Calculated properties

baddeleyite (ZrO2), defect pair of a Ga substitutional on Zr and a Ti substitutional on Zr, charge 0, spin 1/2, about C1 symmetry, nucleus: Zr with 7 O at 2.05 to 2.23 Å, 2.15 Å from the atom with the most spin by r²SCAN on HSE06 geometries (remark: hardly checked against measurements for such a metal; a lower, rearranged state exists; the isotropic part is numerically unsure by about 3 MHz; the isotropic part lacks core polarization; in a test radical the isotropic part was over 25% off the all-electron value) => isotropic component of the ⁹¹Zr hyperfine tensor 11.1 MHz
ordered Hf0.5Zr0.5O2 (Pc, No. 7), defect pair of an Al substitutional on Hf and a Ta substitutional on Hf, polar orthorhombic phase, Hf and Zr in alternate (001) planes, charge -1, spin 1/2, about C1 symmetry, nucleus: Zr with 7 O at 2.02 to 2.31 Å, 3.43 Å from the atom with the most spin by DD-PBE0 on HSE06 geometries (remark: hardly checked against measurements for such a metal; the isotropic part is numerically unsure by about 3 MHz; the isotropic part lacks core polarization) => isotropic component of the ⁹¹Zr hyperfine tensor -6.32 MHz
ZrSiO4 (I41/amd, No. 141), defect pair of a P substitutional on Si and a H interstitial defect, charge -1, spin 1/2, about C1 symmetry, nucleus: Zr with 8 O at 2.20 to 2.36 Å, with the most spin by PBEsol on HSE06 geometries (remark: hardly checked against measurements for such a metal; this charge is never the stable one; much of the isotropic part may be the PAW potential's error; the isotropic part is numerically unsure by about 3 MHz; the orbital term is left out, and may be large; the isotropic part lacks core polarization) => isotropic component of the ⁹¹Zr hyperfine tensor 87.9 MHz
HfO2 (Pca21), N on O's site next to Zr on Hf's site, charge 0, spin 1/2, on the O site with 3 Hf at a mean 2.10 Å, about C1 symmetry, nucleus: Zr with 6 O at 2.04 to 2.24 Å and 1 N at 2.19 Å, part of the defect, 2.19 Å from the atom with the most spin by PBEsol on HSE06 geometries (remark: the isotropic part is numerically unsure by about 3 MHz; the electron may be partly the host's own; the isotropic part lacks core polarization) => isotropic component of the ⁹¹Zr hyperfine tensor 7.04 MHz